YNi3Cu2 (P6/mmm) by DFT (LDA) → average volume per atom 13 A^3/atom
TaK₃SeTe₃ (No. 160), +0.8% axial strain in the [11̄00] direction by DFT-PBEsol → average volume per atom 36 A^3/atom
GaPt₂Ca₂ (No. 71) by DFT-HSE06 → average volume per atom 21 A^3/atom
Zn₂Rb₂OSe₂ (No. 12), -2% axial strain in the [100] direction by PET-OMat-S+D3(BJ) (machine-learned potential) → average volume per atom 23 A^3/atom
SnPtTe₃S (No. 156), +0.5% axial strain in the [112̄0] direction by r2SCAN+D3(BJ) → average volume per atom 26 A^3/atom
SnPbSr₂O (No. 123) by MACE-MPA-0 (machine-learned potential) → average volume per atom 26 A^3/atom
Al₃AgTi₂ (No. 166) by DFT-r2SCAN → average volume per atom 16 A^3/atom
AgFeBa₂O₆ (No. 225) by WC (remark: not the ground state) → average volume per atom 13 A^3/atom
Co₂LaGe₂ (No. 139) by DFT-PBEsol → average volume per atom 17 A^3/atom
Hg₂MgTe₃ (No. 44) by DFT (LDA) → average volume per atom 33 A^3/atom
Ni3Ag3O4 (R-3m) by DFT-PBEsol (remark: doubtful) → average volume per atom 14 A^3/atom
AgHg2BSe4 (I-4), -0.8% biaxial strain in the (001) plane by DFT-HSE06 → average volume per atom 24 A^3/atom